First-principles data

Calculations on ZrSnTe$_{4}$ in P3m1 ((0001) biaxial strain, ε = +1.6%) with LDA yield a near-Fermi-level density of states (DOS, window half-width ≈ 0.2 eV) of 0.413 states/eV per atom.